With LDA, we obtain for Zr3Nb2N5 (R-3m) (remark: doubtful: it includes the strain energy of another functional's geometry) a formation energy of -1.87 eV per atom. With PBEsol, we obtain for HfCoSi4 (Amm2) (remark: doubtful: it includes the strain energy of another functional's geometry) a formation energy of -0.38 eV per atom.